According to SevenNet-0 (machine-learned potential), rosiaite-type NiSb2O6 (space group P-31m) has a C44 of 47.25 GPa, a Poisson's ratio (Hill) of 0.300, a longitudinal wave velocity of the polycrystalline aggregate of 5.675 km/s, a polycrystalline transverse sound velocity of 3.031 km/s and a Debye temperature from elastic constants of 442.2 K.